DFT results

[r2SCAN + spin-orbit coupling] potassium yttrium sulfate in R-3: valence spin splitting = 0.00 meV, valence spin splitting coefficient α = 0.00 eV Å, conduction spin splitting = 0.00 meV, conduction spin splitting coefficient α = 0.00 eV Å